First-principles data

the reaction CH3CH2CH2* → CH3CHCH2* + H* on Pt(111) by rev-vdW-DF2 => r(C···H) of the scissile bond in the transition structure 1.53 Å, magnitude of the imaginary frequency at the transition state in the rigid-slab approximation 761 cm-1, q_Bader(ads) at the TS 0.21 e, zero-point energy contribution to the forward activation barrier -0.12 eV